Simulation summary

| Crystal | System | Theory | Remark | Result |
|---|---|---|---|---|
| m-ZrO2 | C in an interstitial position, net spin 0 μB at charge +2 and 1 μB at charge +1 | HSE06 + one-dimensional multiphonon theory | one charge is never the lowest (negative U); the host also self-traps holes; depends on where the coupling is taken; such values missed their lab check badly, and real capture can be far faster | hole capture cross-section σp at 300 K via direct multiphonon emission, defect charge q = +1 before capture 7e-23 cm²; hole capture cross-section σp at 150 K via direct multiphonon emission, defect charge q = +1 before capture 1.6e-24 cm²; hole capture cross-section σp at 450 K via direct multiphonon emission, defect charge q = +1 before capture 1.5e-21 cm²; Cp (300 K, direct multiphonon capture, defect charge q = +1 before capture) 4.5e-16 cm³/s; apparent activation energy Eσ for hole capture at charge +1, from the cross-section near 300 K 0.18 eV |
| beta-Si3N4 | Ir in an interstitial position, charge 0, spin 1/2, about C1 symmetry | HSE06 | - | total spin population on the Ir atoms 0.80 electrons; total spin population on the N atoms 0.20 electrons; total spin population on the Si atoms 0.00 electrons |
| HNMe2 adsorbed on bare GaP(110) | coverage 0.80 per nm², intact | r2SCAN+rVV10 | - | shortest bond from adsorbate N to surface Ga 2.12 angstrom; largest Δr(C–N) upon adsorption 0.024 angstrom; largest Δr(N–H) upon adsorption 0.012 angstrom; largest Δr(C–H) upon adsorption -0.011 angstrom |
| bixbyite In2O3 | N dopant on an O site, net spin 0 μB at charge +1 and 1 μB at charge 0 | DD-r2SCAN | one charge is never the lowest (negative U); a lower electronic state was found; from an extrapolated curve; such values missed their lab check | Franck–Condon relaxation energy in charge state 0 after a vertical transition from charge state +1 4.10 eV |